DFT results

clinoenstatite (MgSiO3) (P21/c), Cl on O's site, site 4e at 0.13 0.02 0.74, in the growth that favours it most
functional: r²SCAN with HSE06 band edges
ΔE$_f$(q = +1) with the Fermi energy at the VBM: -1.31 eV
ΔE$_f$(q = 0) with the Fermi energy at the VBM: 4.04 eV
ΔE$_f$(q = -1) with the Fermi energy at the VBM: 9.47 eV

InBr$_3$ (indium bromide) (R$\bar{3}$, rhombohedral), tin dopant on an indium site, at the chemical potential limit most favorable to the defect
functional: r²SCAN+rVV10 with HSE06 band edges
ΔE$_f$(q = +1) with the Fermi energy at the VBM: -1.24 eV
ΔE$_f$(q = 0) with the Fermi energy at the VBM: 0.90 eV
ΔE$_f$(q = -1) with the Fermi energy at the VBM: 3.36 eV